First-principles data

θ-Al2O3 (space group C2/m), vacancy of Al next to a vacancy of O, charge -2, spin 1/2, on the Al site with 4 O at a mean 1.77 Å and the O site with 3 Al at a mean 1.83 Å, about Cs symmetry, nucleus: Al with 5 O at 1.85 to 1.99 Å, with the most spin, mean of 2 alike
functional: DD-PBE0 on HSE06 geometries
remark: the isotropic part lacks core polarization
isotropic ²⁷Al hyperfine coupling a: 312 MHz
axial ²⁷Al hyperfine coupling b (A∥ = a + 2b): 19.0 MHz